A neutral vacant Br site (Vac$_{Br}$) (4-fold site) in orthorhombic Na$_{2}$SnBr$_{4}$ [Cmmm] (cell size N$_{atoms}$ = 28) was studied in HSE06, where its average nearest-neighbor outward relaxation at the defect site equals -0.019 angstrom and its maximum host-atom displacement equals 0.331 angstrom.
Within HSE06, a neutral Ti antisite on the Ge site (Ti$_{Ge}$) (site 2 of 2) in orthorhombic HfTiGe$_{2}$O$_{8}$ [Imm2] (cell size N$_{atoms}$ = 24) is found to have an average nearest-neighbor outward relaxation at the defect site of 0.041 angstrom and a maximum host-atom displacement of 0.066 angstrom.
A neutral Ga vacancy in Sc4RuCu2Ga [R-3m] (32-atom cell) was studied in r2SCAN, where its average nearest-neighbor outward relaxation at the defect site equals -0.006 angstrom and its maximum host-atom displacement equals 0.086 angstrom.
Within HSE06, a neutral Pb antisite on the Sn site (Pb$_{Sn}$) (site 1 of 2) in monoclinic PbSnO$_{3}$ [C2/c] (cell size N$_{atoms}$ = 40) is found to have an average nearest-neighbor outward relaxation at the defect site of 0.071 angstrom and a maximum host-atom displacement of 0.098 angstrom.
Within r2SCAN+D3(BJ), a neutral Te vacancy (site 5 of 5) in HfTi4Te10 [P-3m1] (45-atom cell) is found to have an average nearest-neighbor outward relaxation at the defect site of 0.308 angstrom and a maximum host-atom displacement of 0.348 angstrom.
Within r2SCAN, a neutral vacant Ge site (Vac$_{Ge}$) (site 2 of 7) in triclinic ordered Si$_{0.5}$Ge$_{0.5}$ [P1] (cell size N$_{atoms}$ = 28) (remark: doubtful: a label or description may not fit the structure that was computed) is found to have an average nearest-neighbor outward relaxation at the defect site of -0.618 angstrom.
Within r2SCAN, a neutral vacant vanadium site (Va$_{V}$) (next to 13 V and 1 Zn) in rhombohedral V$_{7}$Zn [R-3m] (cell size N$_{atoms}$ = 32) is found to have an average nearest-neighbor outward relaxation at the defect site of -0.037 angstrom and a maximum host-atom displacement of 0.346 angstrom.
Within r2SCAN, a neutral vacant Rh site (Vac$_{Rh}$) (site 2 of 3) in tetragonal La$_{2}$HfRh$_{4}$Ge$_{3}$ [P-4m2] (cell size N$_{atoms}$ = 30) is found to have an average nearest-neighbor outward relaxation at the defect site of -0.089 angstrom and a maximum host-atom displacement of 0.109 angstrom.
A neutral vacant Sn site (Vac$_{Sn}$) (site 1 of 2) in tetragonal Pt$_{12}$GaSn$_{3}$ [P4/mmm] (cell size N$_{atoms}$ = 32) was studied in r2SCAN, where its average nearest-neighbor outward relaxation at the defect site equals -0.056 angstrom and its maximum host-atom displacement equals 0.138 angstrom.
A neutral vacant In site (Vac$_{In}$) in tetragonal TiPt$_{6}$In [P4/mmm] (cell size N$_{atoms}$ = 32) was studied in r2SCAN, where its average nearest-neighbor outward relaxation at the defect site equals -0.054 angstrom and its maximum host-atom displacement equals 0.063 angstrom.
A neutral vacant C site (Vac$_{C}$) (site 4 of 4) in orthorhombic ZrSi$_{2}$C$_{3}$ [Pmm2] (cell size N$_{atoms}$ = 48) was studied in r2SCAN, where its average nearest-neighbor outward relaxation at the defect site equals 0.240 angstrom and its maximum host-atom displacement equals 0.395 angstrom.
Within r2SCAN, a neutral Pd-on-Cu antisite (next to 4 Cu and 8 Pt) in Pt2PdCu3 [P4/mmm] (54-atom cell) is found to have an average nearest-neighbor outward relaxation at the defect site of 0.033 angstrom and a maximum host-atom displacement of 0.059 angstrom.